Task: estimate the r2SCAN+rVV10 result for a surface Ir atom (bonded to 9 Ir, and to Cl and Zr of the adsorbate; 0.1 Å above the adsorbate-free surface's top heavy atom) beside intact adsorbed ZrCl4 on bare Ir(111) (coverage 0.98 per nm²).
Answer: shortest bond length Ir-Ir 2.68 Å, longest bond length Ir-Ir 2.84 Å, bond length Ir-Cl (to the adsorbate) 2.45 Å and bond length Ir-Zr (to the adsorbate) 3.06 Å